Crystal; Symmetry; Functional; Mass per unit volume [g/cm^3]; Energy relative to the most stable decomposition products [meV atom⁻¹]; Crystal binding energy relative to isolated atoms [eV per atom]; lab value
HBO2; Cc; DFT-r2SCAN; 2.64; 63; 5.50; HBO2 (I, cubic, P-43n): density = 2.486 g/cm³